[AM05] NbPtSi [Pnma]: density of states within about 0.4 eV of the Fermi energy = 0.572 states/eV per atom
[DFT-HSE06] Y2Zn3 [Cmcm]: density of states within about 0.4 eV of the Fermi energy = 0.681 states/eV per atom
[OFR2] HfNb3C2N2 [Cm]: calculated band gap Eg = 0.00 eV
[DFT-HSE06] Rb2TiBr4I2 [C2/m]: atomic volume = 37.3 Å³/atom
[optPBE-vdW] Sr3Au2Ge2 [C2/m], (0 0 1) facet, thickness t = 14.5 Å: density of states within about 0.2 eV of the Fermi energy = 0.830 states/eV per atom
[HSEsol] Ni3B [Cmcm], (100) surface, 5.4 Å film: E_vac − EF = 5.01 eV
[rVV10] Ir3PtCu4 [C2/m]: density of states within about 0.4 eV of the Fermi energy = 1.112 states/eV per atom
[DFT-r2SCAN] Ga2B4As3Sb3 [P3m1], neutral As-on-B antisite (As(B)) (site 2 of 4), cell size N_atoms = 36: average outward breathing displacement of the defect's nearest neighbours = 0.340 angstrom, maximum host-atom displacement = 0.353 angstrom
[DFT-HSE06] V3BC [Cmcm] (remark: doubtful: it includes the strain energy of another functional's geometry): formation enthalpy = -0.75 eV/atom
[DFT-r2SCAN] Sb4Te3 [R-3m], Ta substituting for Sb (6-fold site), 1 in 16 (remark: doubtful): cell parameter along the c axis = 43.34 angstrom
[DFT-r2SCAN] Na2CaZn2O4 [C2/m], neutral vacant O site (Va(O)) (next to 1 Zn), 27-site supercell, all Δμ = 0 relative to the elemental phases: formation energy E_f = 4.60 eV
[DFT-PBEsol] RbScTe2 [P63/mmc], neutral Rb self-interstitial (Rb(i)), 32-site supercell, all Δμ = 0 relative to the elemental phases: formation energy E_f = 1.33 eV
[r²SCAN+rVV10] In2GeSiO7 [Cm], In-site Pb (Pb(In)), 1/6 substitution: calculated widest gap in the density of states around EF = 1.814 eV, calculated highest occupied to lowest unoccupied eigenvalue gap = 0.201 eV
[DFT-r2SCAN] Fe5Sb4 [I4/m], (110) surface, 13.1 Å film (remark: doubtful: it includes the strain energy of another functional's geometry): surface energy γ = 0.32 J/m^2
[r²SCAN+rVV10+SOC] TlAt [Fm-3m], (001) surface, 3.5 Å film: surface energy γ = 0.20 J/m^2
[vdW-DF-cx] HfWO4 [P4/nmm], (1 0 0) facet, thickness t = 3.5 Å (remark: doubtful: the cells may differ in a second way, such as a distortion that only some of them made, so their differences needn't come from the stated change): E_vac − E_CBM = 3.51 eV
[DFT-PBEsol] TaNb2MoS8 [P1]: density of states within about 0.4 eV of the Fermi energy = 0.599 states/eV per atom
[DFT-PBEsol] trirutile NiTa2O6, Ni-site Si (Si(Ni)), 1/4 substitution: total spin moment per cell = 4 μB, maximum atom-resolved spin moment = 1.307 μB
[DFT-HSE06] AuCu2SiS4 [I-42m]: density of states within about 0.2 eV of the Fermi energy = 0.491 states/eV per atom
[DFT-r2SCAN] RhPdZnAl [P4mm], (1 1 0) facet, thickness t = 6.4 Å: E_vac − EF = 4.73 eV
[AM05] W2B [I4/mcm], (1 0 1) facet, thickness t = 7.2 Å: E_vac − EF = 4.01 eV
[DFT-HSE06] wurtzite BeO [P63mc]: unit cell dimension a = 2.688 angstrom, cell parameter along the c axis = 4.363 angstrom; vs lab value: a = 2.698, c = 4.377 Å (alpha, 298 K)
[DFT-r2SCAN] CsCuSe [Cmcm], (1 0 0) facet, thickness t = 5.4 Å: E_vac − E_CBM = 0.44 eV
[r²SCAN+D3(BJ)] 4H(a)-TaSe2, Se-site S (S(Se)) (site 1 of 4), 1/24 substitution: ΔE_sub = -0.51 eV